First-principles data

| formula | space group | experiment | theory | result |
|---|---|---|---|---|
| Cs5AgAs2 | R-3m | - | HSE06 | computed E_g^dir 1.93 eV |
| Ag5Li7S6 | C2 | - | HSE06 | computed E_g^dir 2.25 eV |
| Ba4Mg3(CO3)6(C2O4) | P-1 | - | PBE0 | computed E_g^dir 5.69 eV; density 3.80 g/cm^3; decomposition energy (negative if stable) 34 meV atom⁻¹ |
| BiOI (bismuth oxide iodide) | R-3m | BiOI (P4/nmm): smallest direct gap = 1.94 eV (298 K, optical absorption) | HSE06 | computed E_g^dir 2.77 eV |
| NaCsSi2 | C2/c | - | HSE06 | computed E_g^dir 1.86 eV |
| CoZnGeS4 | I-42m | - | r2SCAN | computed E_g^dir 0.94 eV |
| ZrThBa2O6 | C2/m | - | HSE06 | computed E_g^dir 5.68 eV |
| VCaO2 | R-3m | - | HSE06 | computed E_g^dir 3.32 eV |